α-cristobalite SiO₂ (101) with silanol number αOH = 4.9 nm⁻² (single silanols), surface O atom (bonded to H and Si, and to Ti of the adsorbate; 0.1 Å above the adsorbate-free surface's top heavy atom) beside intact adsorbed Ti(OEt)4, coverage 0.61 per nm²
functional: r²SCAN on r²SCAN+rVV10 geometries
Bader charge of O (ground state): -1.49 e
Bader charge of O (with the core hole, counting its charge): -1.04 e

hydroxylated monoclinic HfO2(001), with 7.6 bridging OH per nm², surface O atom (bonded to 3 Hf; 1.7 Å below the surface's top heavy atom; one of 4 alike)
functional: r²SCAN on r²SCAN+rVV10 geometries
Bader charge of O (ground state): -1.32 e
Bader charge of O (with the core hole, counting its charge): -0.79 e